| formula | symmetry | functional | enthalpy of formation [eV/atom] |
|---|---|---|---|
| NaTlCaBr6 | #163 | r2SCAN+rVV10 | -1.41 |
| VNi14Sb | P4/mmm | r2SCAN | -0.03 |
| TaNb6Al | #65 | r2SCAN | -0.09 |
| Cs3Ag3Ta2S8 | #5 | r2SCAN+rVV10 | -1.09 |
| Pt9Ga3B4 | #190 | r2SCAN | -0.44 |
| C9H23N3Si | #2 | r2SCAN+rVV10 | -0.14 |
| La3MnN5 | I4/mcm | r2SCAN | -1.25 |
| Ca3LaTe4 | #139 | r2SCAN+rVV10 | -1.87 |
| CsRh2F7 | #15 | r2SCAN | -2.08 |
| Li2PmNpO6 | R-3 | r2SCAN | -2.83 |
| Sr3Zn4Al4 | I-43m | r2SCAN | -0.24 |
| CaMgGa2Al | I-4m2 | r2SCAN | -0.42 |
| CaPdZnSi2 | #119 | r2SCAN | -0.61 |
| Ti11O14 | #2 | r2SCAN+U | -2.89 |
| LaNiAgGa2 | P4/nmm | r2SCAN | -0.53 |
| CsSb2F7 | C2/c | r2SCAN | -2.66 |
| Rb2PaI5Cl | I4mm | r2SCAN+rVV10 | -1.58 |
| NaLi2PuCl8 | #2 | r2SCAN+U | -1.79 |
| Ti2BC | #63 | r2SCAN | -0.95 |
| Sc2AsSe | #160 | r2SCAN | -1.68 |
| Sr2In7 | P-3m1 | r2SCAN | -0.43 |
| Cs2PdSb2 | #63 | r2SCAN+rVV10 | -0.62 |
| C14H18Cl4MoN2 | #12 | r2SCAN+rVV10 | -0.25 |
| Co2NiZnC | P4/mmm | r2SCAN | 0.03 |